Computed values

Compound & Space group & Method & Average DOS within approximately ±0.2 eV of the Fermi level [states/eV per atom] \\
\hline
ScAu2AgGa2 & P-3m1 & r²SCAN+D3(BJ)+SOC & 0.432 \\